wurtzite zinc monoxide, Ag$_{\mathrm{Zn}}$ center, charge 0, spin 1/2, about C3v symmetry, nucleus: Zn with 4 O at 1.95 to 1.98 Å, 3.23 Å from the atom with the most spin, mean of 3 alike by hybrid DFT (HSE06) (remark: the isotropic part lacks core polarization) => ⁶⁷Zn Fermi contact parameter a -3.02 MHz, ⁶⁷Zn anisotropic hyperfine constant b (A∥ = a + 2b) 0.56 MHz